DFT results

Q: What does r2SCAN give for C substituting for N (site 2 of 4) in In2AlN3 in R3 (1 in 24)?
A: The cell spin magnetic moment is 1 μ_B and the largest single-site spin moment (m_max) is 0.329 μ_B.

Task: estimate the PBEsol result for ordered BaMg1.5Zn0.5 in R-3m.
Answer: density of electronic states g(E) within roughly 0.4 eV on either side of the Fermi level 0.907 states/eV per atom